Calculated properties

Calculations on Pb (space group Fm-3m) with DFT-PBE yield a bulk modulus B0 of 40 GPa. Experimentally, it has a bulk modulus of 46 GPa (293 K).

With MACE-MPA-0 (machine-learned potential), we obtain for cubic PbMgLi2 (space group Fm-3m) a bulk modulus B0 of 22 GPa.